DFT results

Crystal	Symmetry	Functional	Mean electron mass [electron masses]
K2Ac2NpS6	C2/m, monoclinic	r²SCAN+rVV10	8.70